{"formula": "aqueous Si-N acid hydrolysis of Si(NH₂)₂(OH)-NH₂ (SiN cluster model) with H₃O⁺", "case": "plus 3 explicit H2O, etchant conc. 1 M, proceeding associatively", "xc": "ωB97M-V/C-PCM//B3LYP-D4", "remark": "this method missed its lab check", "G_rel of intermediate 2 (adduct, 25 °C, reference: reactants at infinite separation) [kJ mol⁻¹]": -4.8, "ΔG(INT3, adduct) vs. separated reactants at 25 °C [kJ mol⁻¹]": -87.8, "ΔG(TS4) vs. separated reactants (Si–N cleavage, 25 °C) [kJ mol⁻¹]": -59.1}
{"formula": "aqueous Si-O bond cleavage of Si(OH)₃-OH by HF plus H₃PO₄", "case": "associative route in 1 M pre-associated etchant with 3 extra explicit solvent waters", "xc": "ωB97M-V/SMD//B3LYP-D4", "remark": "this method missed its lab check", "G_rel of intermediate 2 (adduct, 25 °C, reference: reactants at infinite separation) [kJ mol⁻¹]": 15.5, "ΔG(INT3, adduct) vs. separated reactants at 25 °C [kJ mol⁻¹]": 20.3}